crystal & space group & case & theory & remark & principal ²⁷Al hyperfine value (smallest in size) [MHz] & principal ²⁷Al hyperfine value (middle in size) [MHz] & principal ²⁷Al hyperfine value (largest in size) [MHz] \\
\hline
wurtzite AlN & P63mc & Fe on Al's site, charge -1, spin 2, about Cs symmetry, nucleus: Al with 4 N at 1.84 to 1.91 Å, 3.11 Å from the atom with the most spin, mean of 2 alike & HSE06 & the isotropic part lacks core polarization & 1.16 & 1.44 & 3.07 \\